DFT results

When B4V3 (space group Immm) is calculated with r2SCAN, the magnetic moment is 0.0 μB/atom.

When SrIrGe3 (space group I4mm) is calculated with r2SCAN, the magnetic moment is 0.0 μB/atom.

When AgBiMo2O8 (space group C2/m) is calculated with r²SCAN+rVV10, the electron effective mass is 1.71 m_e.

We ran r²SCAN+rVV10 on Cs3K (space group P63/mmc) and found that its mean energy of a set of vacancies is 0.37 eV.